Computed values

At the harmonic transition-state theory on rev-vdW-DF2 level, Si2Cl6* → SiCl2SiCl3* + Cl* on Co/Si-terminated CoSi(100) with 6.8 Cl/nm² preadsorbed (periodic surface cell of 1.17 square nanometres) (remark: this method missed its lab check on clean surfaces' barriers; may be too fast, as any rise to the separated fragments isn't counted) shows a log10 of the forward rate constant in s⁻¹ at 200 °C of -13.2, a log10 of the forward rate constant in s⁻¹ at 300 °C of -9.0, a log10 of the forward rate constant in s⁻¹ at 400 °C of -6.1 and a log₁₀ of the reaction probability per gas-surface collision at 300 °C, without blocking by the layer of -22.3. According to DFT-r2SCAN, interstitial Na at the threading edge (a-type) dislocation in GaN [P63mc] (Burgers vector 1/3⟨11-20⟩, line along [0001], glide plane (1-100), core structure: 8 ring, one defect per 10.4 Å of line) (remark: not checked against measurements) has a core-site defect level (+1/-1) above bulk Ev of 1.59 eV. At the LAK with a full core hole on r²SCAN geometries level, an O atom (neighbours Ga at 1.74 Å (which has 3 O), Zn at 1.95 Å (4 O), Zn at 2.00 Å (4 O); 3.03 Å from the defect) at an O vacancy (charge +2; the missing O was bonded to 1 In, 1 Ga and 1 Zn; nearest metals Zn at 2.2 Å, Ga at 2.5 Å, In at 2.7 Å, Ga at 3.2 Å and In at 3.4 Å) in amorphous InGaZnO4 cooled from the melt at 3 K/ps (remark: such values missed their lab check; a learned potential made the glass) shows an O K-edge XANES onset shift (same atom, with defect minus without) of -1.43 eV and a change in oxygen K-edge X-ray absorption centroid energy from that of the same atom without the defect of -0.18 eV. At the DFT-r2SCAN level, Ru substituting for Si at the Lomer dislocation in elemental silicon [#227] (Burgers vector 1/2⟨110⟩, line along ⟨110⟩, glide plane (001), core structure: 5/7 ring, one defect per 15.4 Å of line) (remark: not checked against measurements; the crystal between the cell's cores is strongly sheared) shows a core-site defect level (0/-1) above bulk Ev of 0.51 eV.